DFT results

Pt3Sc2Zn [P-3m1]
functional: DFT (r2SCAN)
resistivity times mean free path, ρλ (along c): 10.28 10⁻¹⁶ Ω m²

AgSc4Zn [P4/mmm]
functional: DFT (r2SCAN)
resistivity times mean free path, ρλ (along c): 17.92 10⁻¹⁶ Ω m²

SrPtCu4 [P-6m2]
functional: DFT (r2SCAN)
resistivity times mean free path, ρλ (along c): 17.22 10⁻¹⁶ Ω m²

NiRuY2 [P4/mmm]
functional: DFT (r2SCAN)
resistivity times mean free path, ρλ (along c): 12.62 10⁻¹⁶ Ω m²